First-principles data

| formula | space group | case | method | remark | result |
|---|---|---|---|---|---|
| 2H-NbSe$_2$ | P6$_3$/mmc | +2% uniaxial strain along [11-20], other dimensions held | GFN1-xTB (tight binding) | doubtful: this method may have relaxed the cell to another structure than the given one | DOS within ~0.2 eV of E$_F$ 1.196 states/eV per atom; energy relative to the unstrained structure -36.88 meV atom⁻¹; uniaxial stress (tension positive) -4.045 GPa |
| Mn$_2$CoPt$_2$Pd$_3$ | Amm2 | at 10 GPa | PBEsol | - | DOS within ~0.2 eV of E$_F$ 1.102 states/eV per atom; spin polarization near E$_F$ 14.77 %; maximum site-projected spin moment 3.458 Bohr magnetons |
| LaPdPb2 | Cmcm | - | HSE06 | doubtful: the k-mesh, or the interpolation on it, may be too coarse | DOS within ~0.2 eV of E$_F$ 0.389 states/eV per atom |
| Sr3MoSe6 | C2/m | - | PBEsol | doubtful: a missing or small moment may come from starting with too little spin, or none | DOS within ~0.2 eV of E$_F$ 0.536 states/eV per atom |
| Pt$_3$Cu$_5$ | Cmmm | - | HISS | - | DOS within ~0.2 eV of E$_F$ 0.323 states/eV per atom |
| ZnAsP | C2 | - | PBEsol | doubtful | DOS within ~0.2 eV of E$_F$ 0.222 states/eV per atom |
| AlB2-type YSi$_2$ | - | +1.12% shear strain between [1-100] and [11-20] | rSCAN | - | DOS within ~0.2 eV of E$_F$ 0.544 states/eV per atom; average Fermi velocity 7.486 10⁵ m/s |
| LaNiAs$_2$ | P4/nmm | - | r²SCAN+SOC | - | DOS within ~0.2 eV of E$_F$ 0.724 states/eV per atom |
| Au$_4$Ag$_3$ | Immm | - | r2SCAN | - | DOS within ~0.2 eV of E$_F$ 0.229 states/eV per atom |
| Ti$_2$Co$_3$NiSiGe$_3$ | P1 | -2% uniaxial strain along [100] | LDA | - | DOS within ~0.2 eV of E$_F$ 0.765 states/eV per atom |
| Mo$_3$Ir$_2$Ni | P$\bar{6}$m2 | - | PBEsol | - | DOS within ~0.2 eV of E$_F$ 0.884 states/eV per atom; Hill shear modulus 119.8 GPa; Young's modulus E in the Hill approximation 317.4 GPa; stiffness matrix element C11 442.6 GPa; stiffness matrix element C12 270.8 GPa; stiffness matrix element C13 190.5 GPa |
| TiCo$_7$ | Fm$\bar{3}$m | -2.25% biaxial strain in the (001) plane | r2SCAN | doubtful | DOS within ~0.2 eV of E$_F$ 0.689 states/eV per atom; spin polarization near E$_F$ -75.93 %; maximum site-projected spin moment 2.079 Bohr magnetons |